Calculated properties

- amorphous InGaZnO4 of low density (5.24 g/cm³), O atom (of a hydroxyl; neighbours Ga at 2.09 Å (which has 5 O), Ga at 2.10 Å (5 O), Zn at 2.15 Å (4 O); H at 0.968 Å; 0.97 Å from the defect) at interstitial H (charge +1; as a hydroxyl; nearest metals Ga at 2.4 Å, Ga at 2.5 Å, Ga at 2.5 Å, Ga at 2.6 Å and Zn at 2.8 Å): r2SCAN ΔSCF (remark: a learned potential made the glass; without the cell's charged background, about 0.2 eV higher per unit of positive charge) O 1s core-level binding energy shift relative to the O average in the defect-free film 1.72 eV
- ordered Hf0.5Zr0.5O2 (No. 7), point defect Sb_Hf, polar orthorhombic phase, Hf and Zr in alternate (001) planes, charge +1, atom: O with 1 Sb at 1.96 Å, 1 Hf at 2.22 Å and 1 Zr at 2.27 Å, 2.0 Å from the defect: HSE06 ΔSCF on r2SCAN geometries (remark: such values missed their lab check) O 1s core-level shift relative to the same site in the perfect crystal 0.76 eV, O 1s core-level shift with respect to the site-averaged pristine bulk value 0.52 eV